First-principles data

WRu4Al3 in I4/mmm, (100) surface, 6.4 Å film; PBEsol+DMFT; largest long-lived d-shell local moment in the paramagnetic state 0.112 μB; largest instantaneous d-shell magnetic moment 1.482 μB; quasiparticle mass enhancement 1/Z 1.122
CuCo2Sn2 in P2/c; PBEsol+DMFT; largest long-lived d-shell local moment in the paramagnetic state 0.298 μB; largest instantaneous d-shell magnetic moment 1.388 μB
Ti2Cr2C3N in R-3m; PBEsol+DMFT; largest long-lived d-shell local moment in the paramagnetic state 0.426 μB; largest instantaneous d-shell magnetic moment 1.962 μB
Fe5Ga in C2/m; PBEsol+DMFT; largest long-lived d-shell local moment in the paramagnetic state 1.972 μB; largest instantaneous d-shell magnetic moment 2.429 μB
TiNb3S6 in P6322; PBEsol+DMFT; largest long-lived d-shell local moment in the paramagnetic state 0.992 μB; largest instantaneous d-shell magnetic moment 1.662 μB
NiAlO4 in Pmmm; PBEsol+DMFT; largest long-lived d-shell local moment in the paramagnetic state 0.078 μB; largest instantaneous d-shell magnetic moment 1.218 μB; quasiparticle mass enhancement 1/Z 1.046
Ti2NbZn3 in P4/mmm; PBEsol+DMFT; largest long-lived d-shell local moment in the paramagnetic state 0.460 μB; largest instantaneous d-shell magnetic moment 1.762 μB; quasiparticle mass enhancement 1/Z 1.442
TaWCr4 in F-43m, neutral vacant tantalum site (Vac(Ta)), calculated in a cell of 24 atoms; PBEsol+DMFT; largest long-lived d-shell local moment in the paramagnetic state 0.274 μB; largest instantaneous d-shell magnetic moment 1.992 μB
Sr3Ca3V4O14 in Cmmm; PBEsol+DMFT; largest long-lived d-shell local moment in the paramagnetic state 0.562 μB; largest instantaneous d-shell magnetic moment 1.630 μB; quasiparticle mass enhancement 1/Z 1.694
SrCa5V4O14 in Amm2; PBEsol+DMFT; largest long-lived d-shell local moment in the paramagnetic state 0.481 μB; largest instantaneous d-shell magnetic moment 1.602 μB; quasiparticle mass enhancement 1/Z 1.646
MAX-phase Ti2GaN, chromium incorporated on the gallium sublattice (Cr(Ga)), 1/8 substitution; PBEsol+DMFT; largest long-lived d-shell local moment in the paramagnetic state 3.817 μB; largest instantaneous d-shell magnetic moment 4.012 μB
LiNbO3-type ZnTiO3 in R3c; PBEsol+DMFT; largest long-lived d-shell local moment in the paramagnetic state 0.000 μB; largest instantaneous d-shell magnetic moment 1.165 μB
Hf5TiN6 in P2/m, C substituting for N (site 4 of 4), 1 in 12; PBEsol+DMFT; largest long-lived d-shell local moment in the paramagnetic state 0.161 μB; largest instantaneous d-shell magnetic moment 1.448 μB
ZrSiO4 in I41/amd, Pd substituting for Zr, 1 in 6; PBEsol+DMFT; largest long-lived d-shell local moment in the paramagnetic state 0.000 μB; largest instantaneous d-shell magnetic moment 1.113 μB
D03 Fe3Al, cobalt incorporated on the iron sublattice (Co(Fe)) (next to 8 Fe), 1/24 substitution; PBEsol+DMFT; largest long-lived d-shell local moment in the paramagnetic state 2.299 μB; largest instantaneous d-shell magnetic moment 2.600 μB
Sc2FeS4 in I41/amd, neutral vacant scandium site (Vac(Sc)), calculated in a cell of 28 atoms; PBEsol+DMFT; largest long-lived d-shell local moment in the paramagnetic state 3.390 μB; largest instantaneous d-shell magnetic moment 3.484 μB